one-shot HSE06 on r²SCAN+rVV10 orbitals and geometries predicts that a Pca2_1 Hf₀.₅Zr₀.₅O₂ (010) slab in vacuum (8 cation layers) (polar axis: c, ordering: alternate Hf and Zr planes, adsorbate loading per face: 2 H₂O per 27 Å²) (remark: not checked against measurements; sensitive to the arrangement of H) has a change in ionization potential relative to the bare film (from the bulk VBM, averaged over both surfaces) of -0.69 eV.
one-shot HSE06 on r²SCAN+rVV10 orbitals and geometries predicts that a free-standing (110) film of 8 cation layers cut from polar orthorhombic (Pca21) HfO2 (polar axis c, with 3 × (O replaced by NH) on each face per 36 Å² cell) (remark: not checked against measurements; sensitive to the arrangement of H) has a change in ionization potential relative to the bare film (from the bulk VBM, averaged over both surfaces) of -0.08 eV.
one-shot HSE06 on r²SCAN+rVV10 orbitals and geometries predicts that a self-supporting (100)-cut sheet of tetragonal anatase (I41/amd) TiO₂ made up of 8 layers of cations (2×1 surface unit cell, area 72 Å², H₂O adsorbed on both sides, 4 on each) (remark: not checked against measurements; sensitive to the arrangement of H) has a change in ionization potential relative to the bare film (from the bulk VBM, averaged over both surfaces) of -0.72 eV.
one-shot HSE06 on r²SCAN+rVV10 orbitals and geometries gives a Pca2_1 ZrO₂ (100) slab in vacuum (6 cation layers) (polar axis: c, adsorbed H₂O: 4 per face, cell area: 26 Å²) (remark: not checked against measurements; some molecules are loosely bound and turn easily; sensitive to the arrangement of H) a change in ionization potential relative to the bare film (from the bulk VBM, averaged over both surfaces) of -1.29 eV.